Computed values

compound & space group & case & method & remark & result \\
\hline
Mg$_3$BN$_3$ & #123 & missing nitrogen atom, 1c site (0.5, 0.5, 0) & r²SCAN with HSE06 band edges & further charges may be stable & zero phonon line (hole capture at charge +1) 0.87 eV; relaxation energy (hole capture at charge +1) 0.62 eV; mean phonon energy (hole capture at charge +1) 55 meV; lower bound on the Huang Rhys factor (hole capture at charge +1) 11.1; classical barrier to nonradiative capture (hole capture at charge +1) 0.03 eV \\
monoclinic HfO$_2$ & - & $\mathrm{Ta_{i}}$ diffusion, 2+ charge state, unpaired electrons: 1 & RPA+ on r²SCAN's orbitals & this method missed its lab check & migration barrier (along [1 0 1]) 2.74 eV \\
ordered Ge$_{0.1875}$Si$_{0.8125}$(1 $\bar{2}$ 3) surface & #1 & outermost layer GeSi$_7$, subsurface Ge$_2$Si$_6$ & r2SCAN meta-GGA & - & work function 4.9 eV \\
pyrite-type MgSe$_2$ & - & substitutional fluorine impurity at the selenium site & DD-RSH-CAM & further charges may be stable & transition level above valence band (0/-1) 0.99 eV; transition level below conduction band (0/-1) 2.04 eV \\
InCdAgSe$_3$ & #8 & substitutional cobalt impurity at the indium site, optimal growth conditions for forming the defect & r²SCAN+rVV10 with HSE06 band edges & - & formation energy with Fermi level in mid gap 0.76 eV \\
6H-ZnS & P63mc & Fe on Zn's site, site 2b at 1/3 2/3 0.83 & r²SCAN with HSE06 band edges & further charges may be stable & emission width at 300 K (electron capture at charge +1) 0.29 eV \\
Cu$_{0.9}$Ag$_{0.1}$InTe$_2$ & #122 & random alloy & r²SCAN+rVV10 & - & volume 30 Å³ per atom \\
Ti$_3$O$_3$N$_2$ & #63 & substitutional fluorine impurity at the oxygen site, Wyckoff position 8f (0, 0.04, 0.12), chemical potentials set by the host's decomposition products & r²SCAN with HSE06 band edges & further charges may be stable & formation energy with Fermi level at valence band top (charge +1) -1.86 eV; formation energy with Fermi level at valence band top (charge 0) 0.86 eV \\
ordered Cd$_{0.2}$Zn$_{0.8}$Se(0 0 1) surface & #119 & outermost layer a half-occupied layer of Zn, subsurface Se, Zn, Se, Zn, Se and Zn and, on the other side, outermost layer a half-occupied layer of Zn, subsurface Se and Cd & r2SCAN meta-GGA & - & mean surface energy 0.55 J/m²; mean tensile surface stress averaged over directions -0.2 N/m \\
4H-SiC & - & gallium-gallium pair ($\mathrm{Ga_{Si}}$–$\mathrm{Ga_{Si}}$) & HSE06 hybrid DFT & - & binding energy (positive if they attract) (Ga_Si(0) + Ga_Si(0) → Ga_Si–Ga_Si(0)) 0.22 eV; binding energy (positive if they attract) (Ga_Si(-1) + Ga_Si(0) → Ga_Si–Ga_Si(-1)) 0.18 eV; binding energy (positive if they attract) (Ga_Si(-1) + Ga_Si(-1) → Ga_Si–Ga_Si(-2)) -0.56 eV \\
PdNi$_3$Si$_4$(0 0 1) surface & #11 & outermost layer Si, subsurface Ni & r2SCAN meta-GGA & - & tensile surface stress averaged over directions 0.6 N/m \\
BaSiF6 & R-3m & F vacancy & r²SCAN with HSE06 band edges & - & zero phonon line (hole capture at charge 0) 6.66 eV; relaxation energy (hole capture at charge 0) 2.75 eV; mean phonon energy (hole capture at charge 0) 61 meV; lower bound on the Huang Rhys factor (hole capture at charge 0) 45.2; classical barrier to nonradiative capture (hole capture at charge 0) 1.39 eV; emission peak if radiative (hole capture at charge 0) 3.91 eV \\
hexagonal Li3P & P63/mmc & C on P's site, in the growth that favours it most & r²SCAN with HSE06 band edges & - & formation energy with Fermi level at valence band top (charge +1) 1.96 eV; formation energy with Fermi level at valence band top (charge 0) 2.30 eV; formation energy with Fermi level at valence band top (charge -1) 3.29 eV \\
CdC$_{10}$N$_2$H$_8$I$_2$(0 1 0) surface & #65 & outermost layer H$_2$I, subsurface 2 H & r²SCAN+rVV10 & - & cleavage energy 15.6 meV/Å²; filled surface states above valence top 0.18 eV; empty surface states below conduction bottom 0.11 eV; tensile surface stress averaged over directions -0.1 N/m \\
Ca2SnO4 & Imma & F on O's site, site 8i at 0.24 0.25 0.04, in the growth that favours it most & r²SCAN with HSE06 band edges & - & formation energy with Fermi level at valence band top (charge +1) -2.18 eV; formation energy with Fermi level at valence band top (charge -1) 4.32 eV \\
InGa3N4 & P-43m & In vacancy & r²SCAN with HSE06 band edges & - & transition level above valence band (0/-1) 1.56 eV; transition level below conduction band (0/-1) 0.58 eV \\